Q: What does r²SCAN+rVV10 give for the reaction O-H* + AlMe2Cl → O-AlMeCl* + CH4 (first ligand exchange) on hydroxylated hexagonal La2O3(0001) surface with 10.0 OH/nm² (1.20 nm² cell)?
A: The transition-state Bader charge of the reacting H atom is 0.50 e, the transition-state Bader charge of the reacting Al atom is 2.48 e and the transition-state Bader charge of the reacting C atom is -0.55 e.

Q: What does PBEsol give for the band of the antisymmetric C-H stretch of CH3 bonded to C (5 modes per cell) at the reacting site before the step O-H* + O-Hf(NEtMe)3* → (O)2Hf(NEtMe)2* + HNEtMe (earlier: Hf(NEtMe)4 binds at O-H and loses NEtMe as HNEtMe) on amorphous SiO2 with 4.1 OH/nm² (1.5 nm² cell) (remark: not checked against measurements; one small patch, and a learned potential made the glass)?
A: The per-cell infrared absorption intensity for light polarized normal to the surface is 19 km/mol.

Q: What does rev-vdW-DF2 give for AlH(CH3)2(a) → Al(CH3)2(a) + H(a) on RhAl(110)-Al/Rh (remark: this method puts whole depositions too far uphill; a bond is so stretched that an adsorbate may be little more than its pieces)?
A: The surface reaction energy ΔE, each adsorbate in its own cell is 0.02 eV.

Task: estimate the rev-vdW-DF2 on r²SCAN+rVV10 geometries result for single Y atom on free-standing ML 1H-MoTe2 with one empty Te column (remark: not checked against measurements; a trap on the path costs more to leave; leaving the opening costs more).
Answer: ΔE‡ for passage through the sheet, relative to the landing site 0.93 eV

Task: estimate the HSE06 on r²SCAN geometries result for an O atom (neighbours Ga at 1.84 Å (which has 3 O), Ga at 1.86 Å (4 O), Zn at 1.87 Å (4 O); 2.96 Å from the defect) at an O vacancy (charge 0; the missing O was bonded to 3 Ga; nearest metals Ga at 1.5 Å, Ga at 1.6 Å, Ga at 2.2 Å, Ga at 3.4 Å and Ga at 3.7 Å) in amorphous Ga-Zn oxide (Ga:Zn = 5:1) (remark: such values missed their lab check; a learned potential made the glass).
Answer: oxygen-17 quadrupolar coupling C_Q 5.45 MHz and EFG asymmetry parameter η 0.44

Q: What does HSE06+rVV10 on r²SCAN+rVV10 geometries give for one Cs atom on free-standing graphene with a six-atom hole (one ring) whose 6 rim atoms each carry one H (remark: the same calculation in r2SCAN+rVV10 missed its lab check)?
A: The Eb at the lowest-energy site, relative to the free atom (positive = bound) is 1.54 eV, the penetration transition-state energy vs. free atom is 1.97 eV, the energy relative to an adatom on the pristine sheet at its deepest site is 0.12 eV and the energy of the penetration transition state referenced to the adatom on the pristine sheet is 3.62 eV.

Task: estimate the B2GP-PLYP-D3(BJ)//ωB97X-D3(BJ) result for the gas-phase dissociative ionization e⁻ + SiCl4(PMe3) → SiCl3(PMe3)⁺ + Cl + 2 e⁻ (remark: not checked against measurements).
Answer: thermochemical threshold at 0 K 8.88 eV

Task: estimate the transition-state theory with Eckart tunneling on CCSD(T)//ωB97X-D3(BJ) result for the gas-phase reaction between RuO4 and CH3OH yielding the addition product RuO3(CH3O)(OH) (remark: not checked against measurements; may be far slower at low pressure; its basis overbinds saddles with such heavy atoms, so the barrier is probably too low).
Answer: log10 k_HPL at 100 °C (k in cm³/molecule/s) -28.9, log10 k_HPL at 200 °C (k in cm³/molecule/s) -25.7, log10 k_HPL at 300 °C (k in cm³/molecule/s) -23.6 and log10 k_HPL at 400 °C (k in cm³/molecule/s) -22.0

Task: estimate the r²SCAN+rVV10 result for the reaction Si-Si + H2O → Si-OH + H-Si of one molecule with one Si-Si bond in hydrogenated amorphous silicon carbide (SiC:H) with 42% H (modelled as Si40C44H60) (at one 2.41 Å bond picked as typical, with the attacked Si bonded to 3 C and 1 Si, and the leaving Si to 3 C and 1 Si at angles of 100°, 104° and 118° to the bond) (remark: the glass is a bond-switching model; the highest of 2 saddles).
Answer: ΔE_ZPE at the TS (vs. free gas + empty glass) -0.04 eV

Task: estimate the r²SCAN result for Mo substituting for Cu at the (111) coherent twin boundary in cubic Cu (Fm-3m).
Answer: Bader charge of Mo at the site nearest the fault plane 0.57 e, nearest-neighbour distance of Mo at the site closest to the fault plane 2.567 Å, Bader charge of Mo far from the fault 0.56 e, distance between Mo and its closest neighboring atom, far from the fault 2.568 Å and ΔV_rel at a site remote from the fault plane 5.6 Å^3

Task: estimate the rev-vdW-DF2 result for cyclo[CCHCHCHCH] adsorbed on Si-terminated C49-TiSi2(021) (axes a < c < b).
Answer: q_ads (Bader) -2.30 e, ΔΦ upon adsorption (1 adsorbate per 1.36 nm²) -0.45 eV and maximum harmonic vibrational wavenumber of the adsorbate 3037 1/cm

Task: estimate the r²SCAN result for heavily tantalum-doped SnO2 (P42/mnm) with 3.12% tin-site substitution (8.6×10²⁰ cm⁻³) (periodic array of neutral dopants, at the undoped r2SCAN lattice, no spin-orbit coupling) (remark: not checked against measurements).
Answer: mean energy of the second-lowest Ta d level in the conduction band (above the valence band edge) 4.37 eV, bottom of the second-lowest Ta d level in the conduction band (above the valence band edge) 4.16 eV, top of the second-lowest Ta d level in the conduction band (above the valence band edge) 4.52 eV, filling of the second-lowest Ta d level in the conduction band 0.0 % and share on Ta of the second-lowest Ta d level in the conduction band 64 %

Task: estimate the HSE06 on r²SCAN geometries result for an O atom (bonded to 4 In; 3.73 Å from the defect) at an O vacancy holding one H (charge +1; as H on metal; the missing O was bonded to 2 In, 1 Ga and 1 Zn; nearest metals In at 2.0 Å, In at 2.2 Å, Zn at 2.5 Å, Ga at 2.8 Å and Zn at 3.6 Å) in amorphous In-Ga-Zn oxide (In:Ga:Zn = 5:1:3) (remark: such values missed their lab check; a learned potential made the glass; the structure isn't a minimum in HSE06; the sign means little, as η is near 1).
Answer: oxygen-17 quadrupolar coupling C_Q -2.60 MHz

Task: estimate the r²SCAN on HSE06 geometries result for C on Si's site next to N on Si's site in diamond cubic Si (Fd-3m) (charge 0, spin 1/2, about C3v symmetry) (remark: sensitive to the k-mesh).
Answer: total spin-up minus spin-down population of the C atoms 0.47 electrons, total spin-up minus spin-down population of the N atoms 0.01 electrons and total spin-up minus spin-down population of the Si atoms 0.53 electrons

Q: What does r²SCAN+rVV10 give for the reaction Mo(cht)(CO)3 → Mo(cht)(CO)3* (between the inhibitors; Mo(cht)(CO)3 = tricarbonyl(cycloheptatriene)molybdenum) at a full inhibitor layer of bis(dimethylamino)dimethylsilane (bound by SiMe2(NMe2)2 → SiC6H17N2* + ½ H2; 2.0 per nm²) on Mo (110), bare (1.54 nm² cell) (remark: not checked against measurements; the inhibitors move aside, over an unknown barrier; the top may be a constrained point on the way into the layer)?
A: The ΔE‡ relative to the separated reactants is 0.32 eV and the transition-state energy relative to the adsorbed state is 1.05 eV.

Task: estimate the HSE06 on r²SCAN geometries result for O on As's site at the As core of the 90° Shockley partial in GaAs (F-43m) (Burgers vector 1/6⟨112⟩, line along ⟨110⟩, glide plane (111), core structure: glide set, with the double-period reconstruction, one defect per 16.0 Å of line) (remark: the same calculation in r2SCAN missed its lab check in Si; includes the potential of a charged line, which depends on the cell).
Answer: defect–dislocation binding energy at midgap EF, q = -1 at the core and q = +1 in the bulk, positive for attraction 2.02 eV and Eb to the dislocation (q = -1, Eb > 0 attractive) 2.58 eV

Q: What does ωB97X-D3(BJ) give for gaseous CoOCl (name: chlorooxocobalt)?
A: The mode 1 harmonic frequency (4 modes sorted low to high) is 99 1/cm, the mode 2 harmonic frequency (4 modes sorted low to high) is 99 1/cm, the mode 3 harmonic frequency (4 modes sorted low to high) is 416 1/cm and the mode 4 harmonic frequency (4 modes sorted low to high) is 890 1/cm.

Q: What does transition-state theory on rev-vdW-DF2//r²SCAN+rVV10 give for the reaction GeH4(g) → GeH3* + H* (dissociative adsorption; GeH3 goes to the C atom and H to the Si atom) at the two atoms of one dimer (bare Si and bare C) on clean Si(001) 2×1 (2.36 nm² cell) (remark: r2SCAN+rVV10 missed its lab check on barriers)?
A: The log10 of the rate constant in s⁻¹ from the adsorbed state at 800 °C is 9.6 and the log10 of the rate constant in s⁻¹ from the adsorbed state at 1000 °C is 9.9.

Task: estimate the DD-PBE0 result for substitutional F at the O site in a-InGaZnO with In:Ga:Zn = 1:3:2 (at an O site originally bonded to Ga at 1.85 Å, In at 2.06 Å, In at 2.12 Å, Zn at 2.47 Å) (remark: a learned potential made the glass; not checked against measurements; one site in one model).
Answer: O-vacancy filling reaction energy vs. ½F2 (q_empty = 0, q_filled = +1, EF at CBM, favorable below zero) -3.13 eV and O-vacancy filling reaction energy vs. ½F2 (q_empty = +2, q_filled = +1, EF at CBM, favorable below zero) -5.30 eV

Task: estimate the r²SCAN+rVV10 result for XeF2 adsorbed on a bare Cu2O(111) slab (coverage 0.81 per nm², reacted: split into Xe (on Cu) and 2 × F (on Cu), 2 Xe-F bonds opened) (remark: the gap nearly closes, so it's sensitive to the cell and method; distant slab atoms move, so it may depend on the cell's size; the surface is metastable, as it has a lower form).
Answer: total Bader charge on the initial adsorbate atoms -1.34 e, vacuum level shift upon adsorption 0.33 eV and absolute Hirshfeld spin moment of the adsorbate 0.07 Bohr magnetons

Q: What does HSE06 give for an O vacancy in a stack of orthorhombic Hf0.5Zr0.5O2 between W(001) electrodes (1.9 Å from the electrode's outer plane at interface 2, at a site bonded to 1 W + 2 Zr, 7.5×10¹³ per cm²) (remark: one site in one model)?
A: The defect-induced gain in Bader electrons of the electrode is 0.57.

Q: What does LAK on r²SCAN geometries give for an O atom (bonded to 1 In, 1 Ga and 1 Zn at 1.81 to 2.08 Å) in amorphous multicomponent oxide with In, Ga and Zn cations in a mole ratio of 3:2:1 (defect-free, quenched sample 1) (remark: such values missed their lab check; a learned potential made the glass)?
A: The oxygen-17 quadrupolar coupling C_Q is 3.66 MHz.

Q: What does ωB97M-V//ωB97X-D3(BJ) give for the gas-phase dissociative electron attachment e⁻ + Sn(OH)(dmap) → Sn(OH) + dmap⁻ (dmap: 1-dimethylamino-2-propoxo) (remark: not checked against measurements)?
A: The thermochemical threshold at 0 K is 2.38 eV.

Task: estimate the RPBE result for Al self-adatom on fcc Al(311) (in a larger cell of 132 sites, ideal cut) (remark: the same calculation in r2SCAN missed its lab check; no saddle was resolved above the path's highest minimum; the saddle point is unconfirmed).
Answer: hopping barrier along [0-11] 0.26 eV